Simulation summary

At the rev-vdW-DF2 level, atomic H coadsorbed with a pre-existing I adlayer (6.4 atoms nm⁻²) on Al-terminated Al3Ti(110) (periodic surface cell of 1.4 square nanometres) (remark: the layer has a lower arrangement that the search missed) shows a d(H_ads–Al_surf), shortest of 1.84 Å and a d(H_ads–Ti_surf), shortest of 1.85 Å.